Calculated properties

- Y2Zn5Ge (Cmcm, No. 63): r2SCAN volume per atom 18 Å³ per atom